First-principles data

Ba5 Bi2 O1 Se1 [P4/mmm, #123] | r²SCAN | formation energy from the elements -1.82 eV/atom
tantalum niobium tungsten carbide (TaNb2WC4) [R-3m, #166], R-3m-ordered, unlike-pair fraction 20% | OFR2 (remark: doubtful: it includes the strain energy of another functional's geometry) | formation energy from the elements -0.48 eV/atom
ordered SnCdTe0.75Se1.25 [Cmm2, #35] | r2SCAN+rVV10 | formation energy from the elements -0.39 eV/atom
titanium vanadium nickel silicide (TiV2NiSi2) [R-3m, #166] | LDA (remark: doubtful: it includes the strain energy of another functional's geometry) | formation energy from the elements -0.03 eV/atom
CH7P7O4 [Pc, #7] | rVV10 | formation energy from the elements -0.41 eV/atom
Ba2PbMoO6 [C2/m] | HSE06 | formation energy from the elements -2.26 eV/atom
cobalt palladium silicide (CoPdSi2) [P4mm, #99] | r²SCAN | formation energy from the elements -0.32 eV/atom
F1 H1 Mg1 [I41md, #109] | r²SCAN | formation energy from the elements -2.06 eV/atom
YPtPdIn [P63mc] | HSE06 (remark: doubtful: it includes the strain energy of another functional's geometry) | formation energy from the elements -1.09 eV/atom
rubidium potassium mercury antimonide (Rb2KHg3Sb2) [R-3m, #166] | GGA-PBEsol | formation energy from the elements -0.15 eV/atom
Co6PtNi intermetallic [C2/m, #12] | HSE06 (remark: doubtful: it includes the strain energy of another functional's geometry) | formation energy from the elements -0.16 eV/atom
tin platinum selenide (Sn3Pt2Se10) [P-3m1, #164] | r2SCAN+D3(BJ) | formation energy from the elements -0.44 eV/atom
tin iridium oxide (SnIr3O8) [Immm, #71] | LDA (remark: doubtful: it includes the strain energy of another functional's geometry) | formation energy from the elements -1.36 eV/atom
silver mercury sulfide (AgHgS) [Ima2, #46] | r2SCAN+D3(BJ) | formation energy from the elements -0.08 eV/atom
vanadium cobalt germanide (V3Co4Ge4) [Immm, #71] | PET-OMat-S (machine-learned potential) | formation energy from the elements -0.20 eV/atom
Ge1 S1 Se1 [P4/mbm, #127] | mBEEF | formation energy from the elements 0.15 eV/atom
HfAuMn [I4mm] | LDA (remark: not the ground state; doubtful: it includes the strain energy of another functional's geometry) | formation energy from the elements -0.12 eV/atom
TiNbV2Pd12 [I4/mmm] | r²SCAN (remark: doubtful: it includes the strain energy of another functional's geometry) | formation energy from the elements -0.41 eV/atom
Cu2 Pb3 Se3 Te2 [R-3m, #166] | GGA-PBEsol | formation energy from the elements -0.15 eV/atom
ordered Hf0.5Ti0.5Si0.5Ge0.5 [P21/m, #11] | revTPSS (remark: doubtful: it includes the strain energy of another functional's geometry) | formation energy from the elements -0.84 eV/atom
Hf8Cr intermetallic [I4/mmm, #139] | PET-OMat-S (machine-learned potential) | formation energy from the elements 0.18 eV/atom
Ga2 Ge2 S5 [P-3m1, #164] | TM (remark: doubtful: it includes the strain energy of another functional's geometry) | formation energy from the elements -0.45 eV/atom
cubic perovskite CaCrO3 | r²SCAN (remark: not the ground state) | formation energy from the elements -2.62 eV/atom
As6 S2 Te7 [C2/m, #12] | LDA (remark: doubtful: it includes the strain energy of another functional's geometry) | formation energy from the elements -0.05 eV/atom
magnesium zirconium carbide (MgZr3C) [Pm-3m, #221] | WC | formation energy from the elements -0.38 eV/atom
BiFeO3 [R3m] | GGA-PBEsol (remark: doubtful) | formation energy from the elements -1.24 eV/atom
ordered Cs2Rb0.5K0.5Bi [P-6, #174] | HSE06 | formation energy from the elements -0.42 eV/atom
Cl1 Cu3 I2 [Imm2, #44] | PBEsol+D3(BJ) | formation energy from the elements -0.27 eV/atom
Al3 B1 N2 P2 [P3m1, #156] | SevenNet-l3i5 (machine-learned potential) | formation energy from the elements -0.71 eV/atom
S4 Sn3 Te2 [P3m1, #156] | rev-vdW-DF2 | formation energy from the elements -0.31 eV/atom
C8 Mo1 Si4 Ti3 [R3m, #160] | PET-OMat-S (machine-learned potential) | formation energy from the elements -0.02 eV/atom
beryllium mercury cadmium sulfide (BeHgCdS3) [Imm2, #44] | GGA-PBEsol | formation energy from the elements -0.55 eV/atom